Relaxed structures from a DFT study of Ni on Ga's site at the Ga core of the Frank partial of vacancy type in GaAs (F-43m)

They can include metastable forms and reference structures, such as a clean host or a free molecule. Learned potentials proposed many of the starting structures, and made any amorphous part.

The defect in the dipole's cell (As308Ga307Ni, charge -2, net moment 1 μB), relaxed in r2SCAN:
616
Lattice="21.3215 -21.2769 -1.8854 20.0624 21.2769 1.9412 0 0 16.0337" pbc="T T T"
As 23.969 -11.868 0.049
Ga 26.289 -11.025 0.028
As 26.295 -8.571 0.031
Ga 28.544 -7.598 0.012
As 33.059 -7.44 0.016
Ga 7.864 -6.64 0.043
Ga 35.268 -6.261 0.048
As 28.547 -5.199 0.036
Ga 24.017 -4.53 0.044
As 7.915 -4.168 0.032
As 35.277 -3.737 0.042
Ga 10.279 -3.614 -0.032
Ga 3.352 -2.954 0.03
As 24.055 -2.1 0.048
Ga 19.587 -1.179 0.045
As 3.495 -0.468 0.042
As 37.705 -0.358 0.048
As 19.1 -18.344 0.091
Ga 21.485 -17.577 0.093
As 21.58 -15.114 0.072
Ga 23.937 -14.329 0.06
Ga 16.937 -14.104 0.077
As 16.998 -11.638 0.07
Ga 19.343 -10.945 0.065
Ga 12.427 -10.404 0.077
As 19.379 -8.497 0.063
As 12.446 -7.947 0.089
Ga 21.702 -7.744 0.053
Ga 14.815 -7.388 0.058
As 21.712 -5.303 0.052
As 14.851 -4.956 0.06
Ga 17.2 -4.325 0.063
Ga 30.587 -3.836 0.063
Ga 37.631 -2.855 0.052
As 17.261 -1.907 0.081
Ga 26.309 -1.226 0.079
Ga 12.706 -0.593 0.094
Ga 14.961 2.114 0.214
As 12.604 1.738 0.871
Ga 9.475 7.58 1.783
As 7.359 6.191 1.937
As 14.097 7.653 1.923
As 9.532 10.037 1.869
As 16.31 11.022 1.949
Ga 11.683 11.35 1.905
Ga 27.459 -14.281 2.034
As 27.475 -11.782 2.039
Ga 29.691 -10.617 2.014
As 29.768 -8.162 2.032
Ga 25.156 -7.754 2.04
Ga 31.904 -6.782 2.043
As 25.159 -5.309 2.043
Ga 27.425 -4.377 2.03
As 4.505 -3.833 2.032
Ga 6.894 -3.163 2.034
Ga 34.06 -2.947 2.049
As 27.722 -1.95 2.047
As 7.173 -0.649 2.023
As 34.061 -0.318 2.04
Ga 4.812 0.322 2.021
Ga 31.848 0.964 2.017
As 22.99 1.177 2.046
Ga 25.306 1.948 2.033
As 4.967 2.823 2.01
As 32.145 3.457 2.019
Ga 7.375 3.615 2.016
Ga 34.526 4.019 2.023
As 25.299 4.358 2.026
As 18.544 4.519 2.041
Ga 27.647 4.916 2.019
Ga 20.835 5.294 2.02
As 34.644 6.511 2.012
As 27.722 7.355 2.006
As 20.849 7.736 1.991
Ga 30.1 7.858 2.008
Ga 23.165 8.47 1.99
Ga 16.343 8.58 1.962
As 30.122 10.319 2
As 23.189 10.917 1.98
Ga 25.527 11.602 1.989
Ga 18.615 11.862 1.964
As 25.562 14.052 1.978
As 18.638 14.319 1.954
Ga 20.977 15.102 1.966
As 21.045 17.563 1.958
As 22.676 -18.405 2.102
Ga 17.926 -17.495 2.094
As 25.117 -15.143 2.067
As 18.057 -15.014 2.081
Ga 20.417 -14.275 2.078
As 20.477 -11.812 2.068
As 13.542 -11.34 2.071
Ga 22.814 -11.037 2.056
Ga 15.894 -10.718 2.074
As 22.843 -8.582 2.053
As 15.92 -8.267 2.074
As 8.958 -7.566 2.055
Ga 18.268 -7.621 2.067
Ga 11.308 -6.963 2.064
As 18.294 -5.186 2.071
As 11.325 -4.478 2.069
Ga 20.611 -4.453 2.058
As 31.908 -4.286 2.053
Ga 13.735 -4.113 2.066
As 20.666 -2.017 2.066
As 13.709 -1.718 2.072
Ga 22.97 -1.253 2.052
Ga 16.09 -1.077 2.071
Ga 38.944 0.451 2.05
As 16.262 1.315 2.09
Ga 18.534 2.087 2.056
Ga 14 5.26 2.126
As 11.573 4.749 2.534
As 12.75 1.5 3.387
As 10.85 6.887 3.66
Ga 12.899 8.283 3.902
As 12.89 10.715 3.916
As 15.148 14.247 3.939
As 17.504 17.597 3.945
As 19.967 20.877 3.948
Ga 26.277 -11.031 4.045
As 26.286 -8.575 4.046
As 12.445 -7.938 4.045
Ga 28.522 -7.576 4.027
As 33.083 -7.479 4.042
As 28.515 -5.186 4.037
Ga 24.018 -4.539 4.049
Ga 30.564 -3.856 4.04
As 35.294 -3.743 4.049
Ga 3.352 -2.958 4.029
Ga 29.497 -1.706 4.014
Ga 26.363 -1.267 4.045
As 3.5 -0.473 4
Ga 1.159 0.398 3.996
As 30.527 0.481 4.039
Ga 35.348 0.503 4.036
As 26.39 1.126 4.047
Ga 21.866 2.013 4.049
Ga 15.051 2.109 4.029
As 8.556 2.618 4.045
As 35.609 3.04 4.032
Ga 3.745 3.657 3.996
As 28.729 4.102 4.045
As 21.916 4.45 4.037
Ga 31.116 4.46 4.038
Ga 24.223 5.192 4.042
Ga 17.441 5.34 4.046
As 31.204 6.925 4.017
Ga 33.566 7.473 4.02
As 24.271 7.623 4.002
As 17.443 7.775 3.987
Ga 26.613 8.269 3.989
Ga 19.741 8.579 3.998
As 26.641 10.707 3.988
As 19.75 11.03 3.976
Ga 29.015 11.248 4
Ga 15.132 11.77 3.95
Ga 22.078 11.789 3.984
As 22.12 14.249 3.973
Ga 24.472 14.969 3.983
Ga 17.465 15.127 3.955
Ga 19.869 18.398 3.956
As 19.101 -18.345 4.102
Ga 21.487 -17.582 4.107
As 21.577 -15.118 4.085
Ga 23.934 -14.336 4.075
Ga 16.935 -14.11 4.083
As 23.961 -11.873 4.063
As 16.997 -11.644 4.075
Ga 19.343 -10.948 4.073
Ga 12.432 -10.395 4.06
As 19.379 -8.5 4.07
Ga 21.704 -7.751 4.06
Ga 14.81 -7.371 4.085
Ga 7.858 -6.635 4.059
Ga 35.279 -6.269 4.057
As 21.713 -5.309 4.061
As 14.836 -4.934 4.094
Ga 17.189 -4.326 4.077
As 7.901 -4.161 4.063
Ga 37.642 -2.854 4.063
As 24.081 -2.108 4.053
As 17.23 -1.906 4.067
Ga 19.54 -1.168 4.056
Ga 12.715 -0.785 4.135
As 37.707 -0.357 4.054
Ga 8.249 0.116 4.148
As 19.562 1.263 4.092
As 15.176 4.503 4.088
Ga 10.27 -3.639 4.176
Ga 11.033 3.096 4.25
As 10.355 -1.219 4.816
Ga 28.604 1.806 4.805
Ga 9.56 7.334 5.786
As 9.601 9.876 5.831
As 7.348 6.151 5.901
As 13.993 7.528 5.939
Ga 11.692 11.309 5.925
Ga 27.493 -14.302 6.048
As 27.49 -11.799 6.037
Ga 29.72 -10.661 5.957
As 29.78 -8.19 6.002
Ga 31.902 -6.779 6.035
Ga 27.424 -4.369 6.041
As 31.908 -4.28 6.031
As 4.469 -3.848 6.042
As 27.741 -1.945 6.028
As 34.122 -0.349 6.049
Ga 4.664 0.342 6.03
Ga 25.225 1.907 6.037
As 4.95 2.824 5.999
As 32.143 3.394 6.032
Ga 7.376 3.606 6.018
Ga 34.511 4.01 6.036
As 25.337 4.339 6.026
Ga 27.67 5.045 6.029
Ga 20.819 5.283 6.048
As 34.642 6.502 6.026
As 27.708 7.448 6.013
As 20.861 7.729 6.001
Ga 30.102 7.875 6.015
Ga 16.253 8.513 5.981
Ga 23.174 8.471 6.01
As 30.129 10.332 6.007
As 23.19 10.917 5.992
As 16.283 10.977 5.962
Ga 25.533 11.583 5.997
Ga 18.592 11.84 5.975
As 25.561 14.039 5.99
As 18.626 14.304 5.964
Ga 20.968 15.094 5.972
As 21.042 17.558 5.962
As 22.687 -18.404 6.115
Ga 17.924 -17.493 6.103
As 25.135 -15.144 6.076
As 18.054 -15.012 6.09
Ga 20.414 -14.274 6.086
As 20.476 -11.811 6.078
As 13.532 -11.319 6.078
Ga 22.811 -11.034 6.068
Ga 15.893 -10.731 6.079
As 22.842 -8.579 6.065
As 15.922 -8.286 6.077
Ga 25.153 -7.749 6.052
As 8.971 -7.573 6.061
Ga 18.267 -7.626 6.075
Ga 11.357 -7.091 6.077
As 25.159 -5.305 6.052
As 18.29 -5.193 6.077
As 11.41 -4.662 6.084
Ga 20.606 -4.459 6.067
Ga 13.748 -4.01 6.103
Ga 6.836 -3.164 6.064
Ga 34.075 -2.964 6.051
As 20.636 -2.025 6.063
As 13.859 -1.566 6.147
Ga 22.944 -1.265 6.05
Ga 16.211 -1.035 6.098
As 6.923 -0.633 6.083
Ga 38.952 0.449 6.061
Ga 31.911 0.841 6.051
As 22.941 1.165 6.051
As 16.064 1.369 6.137
Ga 18.402 2.102 6.087
As 18.515 4.531 6.073
Ga 13.904 5.078 6.074
As 12.109 3.438 6.386
As 10.382 -1.184 7.343
Ga 28.603 1.796 7.281
As 10.704 6.87 7.845
Ga 12.833 8.206 7.94
As 12.873 10.666 7.942
Ga 26.289 -11.025 8.045
Ga 28.545 -7.598 8.02
As 28.548 -5.2 8.022
As 7.915 -4.169 8.049
Ga 30.587 -3.833 8.021
Ga 10.279 -3.615 7.985
Ga 3.352 -2.954 8.048
As 24.051 -2.101 8.047
Ga 26.304 -1.229 7.976
Ga 8.334 0.212 7.963
Ga 1.157 0.399 8.035
As 26.38 1.152 8.032
As 8.585 2.826 8.046
As 35.609 3.038 8.04
Ga 3.765 3.657 8.005
As 28.729 4.103 8.015
As 21.931 4.438 8.046
Ga 31.115 4.467 8.019
Ga 24.241 5.162 8.034
As 31.204 6.931 8.018
Ga 33.562 7.489 8.024
As 24.274 7.602 8.019
As 17.45 7.777 7.982
Ga 26.609 8.268 8.033
Ga 19.746 8.578 7.994
As 26.637 10.704 8.012
As 19.75 11.028 7.981
Ga 29.009 11.245 8.01
Ga 15.111 11.756 7.959
Ga 22.075 11.789 7.992
As 15.142 14.241 7.956
As 22.111 14.245 7.981
Ga 24.459 14.958 7.988
Ga 17.461 15.125 7.965
As 17.505 17.598 7.959
Ga 19.876 18.401 7.966
As 19.992 20.88 7.957
As 19.1 -18.344 8.108
Ga 21.485 -17.577 8.11
As 21.58 -15.114 8.09
Ga 23.937 -14.329 8.077
Ga 16.939 -14.101 8.094
As 23.969 -11.868 8.067
As 16.999 -11.635 8.087
Ga 19.345 -10.944 8.082
Ga 12.427 -10.403 8.094
As 26.295 -8.571 8.051
As 19.379 -8.496 8.079
As 12.446 -7.947 8.106
Ga 21.702 -7.744 8.069
Ga 14.816 -7.387 8.077
As 33.058 -7.44 8.063
Ga 7.864 -6.64 8.06
Ga 35.267 -6.261 8.071
As 21.711 -5.304 8.071
As 14.852 -4.956 8.079
Ga 24.016 -4.53 8.054
Ga 17.2 -4.325 8.088
As 35.277 -3.737 8.073
Ga 37.631 -2.855 8.074
As 17.262 -1.907 8.114
Ga 19.588 -1.178 8.108
Ga 12.705 -0.595 8.115
As 3.495 -0.469 8.059
As 37.704 -0.358 8.067
As 30.523 0.471 8.051
Ga 35.344 0.501 8.067
As 19.583 1.255 8.06
Ga 21.891 1.998 8.077
As 15.116 4.521 8.118
Ga 17.395 5.345 8.082
Ga 29.499 -1.72 8.229
Ga 14.963 2.116 8.235
Ga 10.733 4.366 8.162
As 12.605 1.737 8.887
Ga 9.474 7.58 9.807
As 27.628 -1.932 9.914
As 14.096 7.654 9.943
As 9.531 10.038 9.898
Ga 11.683 11.35 9.935
Ga 29.685 -10.598 10.036
Ga 27.409 -4.369 10.007
As 4.505 -3.833 10.05
As 7.172 -0.649 10.04
Ga 4.811 0.322 10.038
As 4.967 2.823 10.027
As 32.15 3.473 10.04
Ga 7.375 3.615 10.034
Ga 34.53 4.026 10.042
Ga 27.645 4.92 10.038
Ga 20.838 5.293 10.047
As 7.359 6.191 9.957
As 34.647 6.516 10.03
As 27.722 7.357 10.019
As 20.85 7.736 10.01
Ga 30.099 7.859 10.024
Ga 23.166 8.47 10.015
Ga 16.342 8.582 9.981
As 30.122 10.32 10.016
As 23.189 10.918 9.999
As 16.309 11.023 9.968
Ga 25.528 11.602 10.006
Ga 18.615 11.863 9.982
As 25.562 14.052 9.995
As 18.638 14.32 9.973
Ga 20.976 15.103 9.984
As 21.045 17.564 9.977
As 22.676 -18.404 10.119
Ga 17.926 -17.493 10.111
As 25.117 -15.141 10.084
As 18.059 -15.012 10.098
Ga 20.418 -14.273 10.095
Ga 27.458 -14.276 10.052
As 20.479 -11.809 10.085
As 27.474 -11.775 10.058
As 13.547 -11.333 10.088
Ga 22.815 -11.033 10.074
Ga 15.899 -10.712 10.091
As 22.843 -8.578 10.069
As 15.926 -8.261 10.092
As 29.753 -8.138 10.055
Ga 25.15 -7.74 10.055
As 8.958 -7.566 10.072
Ga 18.276 -7.614 10.086
Ga 11.308 -6.962 10.081
Ga 31.878 -6.739 10.071
As 25.149 -5.298 10.06
As 18.307 -5.18 10.09
As 11.325 -4.478 10.087
Ga 20.625 -4.44 10.087
As 31.852 -4.238 10.081
Ga 13.736 -4.113 10.085
Ga 6.894 -3.164 10.051
Ga 34.028 -2.943 10.068
As 20.739 -2.009 10.096
As 13.71 -1.718 10.093
Ga 16.092 -1.077 10.101
As 34.048 -0.309 10.06
Ga 38.943 0.452 10.069
Ga 31.835 0.99 10.065
As 23.025 1.16 10.07
As 16.264 1.315 10.11
Ga 25.364 1.883 10.133
Ga 18.537 2.087 10.084
As 25.314 4.311 10.053
As 18.545 4.519 10.062
Ga 14 5.261 10.145
Ga 23.085 -1.279 10.158
As 11.573 4.748 10.554
As 12.749 1.5 11.402
As 10.851 6.886 11.68
Ga 12.899 8.283 11.923
As 12.891 10.715 11.942
Ga 28.502 -7.523 12.044
Ga 3.352 -2.958 12.045
Ga 29.237 -1.604 12.038
As 3.5 -0.473 12.017
Ga 1.159 0.398 12.013
Ga 15.049 2.109 12.045
As 35.61 3.043 12.05
Ga 3.745 3.658 12.013
As 31.208 6.937 12.034
Ga 33.57 7.481 12.037
As 24.276 7.608 12.018
As 17.443 7.776 12.004
Ga 26.612 8.269 12.005
Ga 19.741 8.58 12.015
As 26.641 10.707 12.004
As 19.751 11.031 11.992
Ga 29.015 11.248 12.017
Ga 15.132 11.773 11.97
Ga 22.078 11.792 12.001
As 15.147 14.249 11.962
As 22.121 14.251 11.99
Ga 24.473 14.968 12
Ga 17.463 15.128 11.974
As 17.502 17.597 11.967
Ga 19.868 18.399 11.975
As 19.966 20.877 11.966
As 19.102 -18.344 12.119
Ga 21.487 -17.58 12.124
As 21.578 -15.116 12.102
Ga 23.934 -14.331 12.092
Ga 16.94 -14.102 12.099
As 23.962 -11.868 12.08
As 17.004 -11.635 12.092
Ga 26.275 -11.016 12.062
Ga 19.351 -10.936 12.089
Ga 12.434 -10.392 12.077
As 26.281 -8.56 12.063
As 19.395 -8.485 12.087
As 12.448 -7.935 12.062
Ga 21.722 -7.723 12.077
As 33.068 -7.458 12.059
Ga 14.814 -7.368 12.102
Ga 7.858 -6.636 12.076
Ga 35.269 -6.26 12.074
As 21.756 -5.278 12.078
As 28.489 -5.127 12.053
As 14.842 -4.931 12.111
Ga 24.051 -4.419 12.065
Ga 17.196 -4.322 12.093
As 7.9 -4.161 12.08
Ga 30.481 -3.692 12.055
As 35.276 -3.735 12.066
Ga 37.628 -2.854 12.08
As 24.418 -2.013 12.07
As 17.256 -1.904 12.084
Ni 26.766 -1.398 12.055
Ga 19.578 -1.177 12.073
As 37.703 -0.355 12.07
As 30.506 0.493 12.062
Ga 35.343 0.505 12.053
As 26.454 0.919 12.071
As 19.579 1.258 12.108
Ga 21.891 1.998 12.065
As 8.554 2.618 12.062
As 28.733 4.128 12.061
As 21.926 4.44 12.054
As 15.175 4.503 12.105
Ga 31.118 4.474 12.056
Ga 24.239 5.171 12.059
Ga 17.44 5.342 12.063
Ga 10.269 -3.639 12.193
Ga 12.711 -0.786 12.151
Ga 8.247 0.116 12.165
Ga 11.031 3.093 12.266
As 10.353 -1.219 12.831
Ga 28.578 1.83 12.784
Ga 9.558 7.341 13.804
As 9.597 9.887 13.849
As 7.347 6.155 13.918
Ga 11.685 11.325 13.942
Ga 29.714 -10.641 13.97
As 29.766 -8.165 14.013
Ga 31.876 -6.737 14.04
As 31.851 -4.232 14.035
Ga 23.063 -1.292 13.977
Ga 4.664 0.343 14.047
Ga 31.905 0.866 14.044
Ga 25.275 1.835 13.989
As 4.95 2.826 14.016
As 32.148 3.411 14.046
Ga 7.375 3.608 14.034
As 25.353 4.291 14.032
Ga 27.665 5.052 14.044
As 34.647 6.511 14.043
As 13.996 7.525 13.955
As 27.708 7.453 14.032
As 20.862 7.728 14.015
Ga 30.102 7.878 14.033
Ga 16.254 8.514 13.997
Ga 23.176 8.47 14.019
As 30.13 10.335 14.025
As 23.191 10.916 14.006
As 16.285 10.977 13.979
Ga 25.533 11.582 14.014
Ga 18.594 11.841 13.992
As 25.562 14.038 14.007
As 18.628 14.304 13.98
Ga 20.969 15.095 13.989
As 21.043 17.559 13.979
As 22.688 -18.403 14.131
Ga 17.924 -17.492 14.119
As 25.135 -15.142 14.092
As 18.055 -15.01 14.107
Ga 20.414 -14.272 14.103
Ga 27.493 -14.297 14.064
As 20.476 -11.809 14.094
As 27.488 -11.791 14.052
As 13.535 -11.316 14.095
Ga 22.811 -11.03 14.084
Ga 15.896 -10.727 14.096
As 22.842 -8.576 14.083
As 15.927 -8.282 14.093
Ga 25.148 -7.736 14.07
As 8.972 -7.573 14.078
Ga 18.273 -7.62 14.09
Ga 11.357 -7.09 14.094
As 25.148 -5.294 14.069
As 18.302 -5.187 14.092
As 11.411 -4.661 14.1
Ga 20.62 -4.448 14.072
Ga 27.408 -4.361 14.095
Ga 13.748 -4.009 14.117
As 4.469 -3.848 14.058
Ga 6.836 -3.165 14.081
Ga 34.043 -2.96 14.066
As 20.711 -2.019 14.067
Ga 16.212 -1.035 14.102
As 6.923 -0.633 14.1
As 34.112 -0.341 14.064
Ga 38.952 0.45 14.075
As 22.969 1.146 14.062
Ga 18.404 2.101 14.092
Ga 34.515 4.019 14.051
As 18.516 4.53 14.086
Ga 13.902 5.076 14.09
Ga 20.821 5.281 14.055
As 27.647 -1.929 14.191
As 13.859 -1.565 14.159
As 16.065 1.368 14.15
As 12.11 3.432 14.4
Ga 28.608 1.812 15.267
As 10.382 -1.183 15.358
Ga 29.508 -1.719 15.893
As 10.706 6.866 15.858
Ga 8.334 0.212 15.979
As 30.523 0.475 16.041
Ga 3.766 3.659 16.022
As 28.729 4.11 16.029
Ga 31.115 4.47 16.035
Ga 24.242 5.161 16.016
As 31.206 6.933 16.036
Ga 33.564 7.492 16.041
As 24.274 7.602 16.025
As 17.451 7.775 15.998
Ga 12.834 8.205 15.952
Ga 19.747 8.578 16.007
As 12.875 10.666 15.95
As 26.637 10.704 16.03
As 19.751 11.027 15.997
Ga 29.009 11.245 16.027
Ga 15.112 11.757 15.973
Ga 22.076 11.788 16.006
As 15.141 14.242 15.967
As 22.111 14.245 15.997
Ga 24.46 14.958 16.004
Ga 17.46 15.125 15.98
As 17.504 17.598 15.971
Ga 19.874 18.401 15.982
As 19.991 20.88 15.973
Ga 1.157 0.4 16.052
Ga 35.345 0.502 16.074
As 26.39 1.154 16.056
As 19.581 1.254 16.066
Ga 21.888 1.998 16.057
As 8.585 2.826 16.061
As 35.609 3.038 16.055
As 21.931 4.438 16.053
As 15.116 4.519 16.133
Ga 17.395 5.344 16.094
Ga 26.609 8.267 16.051
Ga 10.733 4.361 16.174
